Simulation summary

Formula	Symmetry	Case	Method	Result
Zr4Ti3N7	P-1	neutral titanium monovacancy (V_Ti) (site 2 of 2), 28-atom simulation cell	r2SCAN+SOC	density of states within about 0.4 eV of the Fermi energy 0.308 states/eV per atom
Ti4Cu2O	Fd-3m	tin-on-titanium substitution (Sn_Ti) (16-fold site), on 1 of 16 sublattice sites	DFT (PBEsol)	density of states within about 0.4 eV of the Fermi energy 0.816 states/eV per atom; total magnetic moment per cell 0.000 μB; largest atomic spin magnetic moment 0.000 μB
W7Mo	P-4m2	Mn substituting for W (site 3 of 3), 3.57% Mn	DFT (PBEsol)	density of states within about 0.4 eV of the Fermi energy 0.502 states/eV per atom; spin polarisation near the Fermi level 4.44 %
La2Pd3RuGe4	P-4m2	neutral germanium monovacancy (V_Ge) (site 1 of 3), 30-atom simulation cell	optB88-vdW	density of states within about 0.4 eV of the Fermi energy 0.547 states/eV per atom
Ca4Cu3Zn	Pmm2	-	HSEsol	density of states within about 0.4 eV of the Fermi energy 0.491 states/eV per atom
infinite-layer SrCuO2	P4/mmm	-	hybrid DFT (HSE06)	density of states within about 0.4 eV of the Fermi energy 0.143 states/eV per atom
ZrCo4Au	F-43m	neutral antisite cobalt on the gold sublattice (Co_Au), 24-atom simulation cell	DFT (PBEsol)	density of states within about 0.4 eV of the Fermi energy 1.301 states/eV per atom; spin polarisation near the Fermi level -66.20 %; total magnetic moment per cell 21.19 μB; largest atomic spin magnetic moment 1.700 μB
CoPtO4	I4_1md	copper-on-cobalt substitution (Cu_Co), on 1 of 4 sublattice sites	PBEsol+U	density of states within about 0.4 eV of the Fermi energy 0.560 states/eV per atom; spin polarisation near the Fermi level -0.09 %; total magnetic moment per cell 7.813 μB; largest atomic spin magnetic moment 2.479 μB
Al3N2As	I-4m2	ε_biaxial = -0.75%, strain plane (001) in the ordered-cell basis	HISS	density of states within about 0.4 eV of the Fermi energy 0.043 states/eV per atom
NiCu5In2	P4/mmm	neutral interstitial oxygen (O_i), 32-atom simulation cell	DFT (PBEsol)	density of states within about 0.4 eV of the Fermi energy 0.370 states/eV per atom
Pd7Au6Sn3	P4/mmm	neutral antisite tin on the gold sublattice (Sn_Au) (site 3 of 3), 32-atom simulation cell	DFT (PBEsol)	density of states within about 0.4 eV of the Fermi energy 0.358 states/eV per atom
CaLa2CBi	P4/mmm	-	r2SCAN+SOC	density of states within about 0.4 eV of the Fermi energy 0.484 states/eV per atom